- Zn₁₈W₁₇MoN₃₆(0001) surface in P6̄m2: r2SCAN γ_surf 1.87 J/m²
- Ag18MnN6Se5O18 in P1, (1-10) surface: r2SCAN γ_surf 0.49 J/m²
- Ho3TlN in Pm-3m, (110) surface: r2SCAN γ_surf 1.43 J/m²
- C₆H₅N₃(120) surface in Pna2₁: r2SCAN γ_surf 0.08 J/m²
- SnGeS3 in P21/c, (210) surface: r2SCAN+rVV10 γ_surf 0.21 J/m²
- CuScSnS₃(130) surface in Cmc2₁: r2SCAN γ_surf 0.39 J/m²
- CaMg2Bi2 in P-3m1, (10-12) surface: r2SCAN γ_surf 0.55 J/m²
- Gd₃Ni₆Sn₂(110) surface in Im3̄m: r2SCAN γ_surf 1.13 J/m²
- Mn₅SiB₂(112) surface in I4/mcm: r2SCAN γ_surf 2.24 J/m²
- Ni₂InGe(001) surface in P2₁/m, spin-unpolarized: r2SCAN γ_surf 1.06 J/m²
- Na₂AgP(110) surface in Cmcm: r2SCAN+rVV10 γ_surf 0.56 J/m²
- Cu₄ScAl₃(SO₄)₈(201̄) surface in C2/m: r2SCAN γ_surf 0.34 J/m²
- AsTeSe(201̄) surface in C2/m: r2SCAN+rVV10 γ_surf 0.18 J/m²
- ordered ZrI₁.₅Br₀.₅(001) surface in Pmn2₁: r2SCAN γ_surf 0.03 J/m²
- NbVCo(011) surface in Amm2: r2SCAN γ_surf 2.67 J/m²
- MgZn3Te4 in I-42m, (102) surface: r2SCAN+rVV10 γ_surf 0.44 J/m²